First-principles data

ScNb2O6 [P21/c], (10-1) surface by DFT-r2SCAN → E_vac − EF 4.38 eV
ZnInGaTe4 [I-4] by r²SCAN+rVV10 → total magnetic moment per atom 0.00 Bohr magnetons per atom
La3Ga4Ge4 [P2/m] by DFT-r2SCAN → mean atomic volume 23.6 A^3/atom
(021) MgRh2P surface [Cmcm] by DFT-r2SCAN → E_surf 1.30 J/m2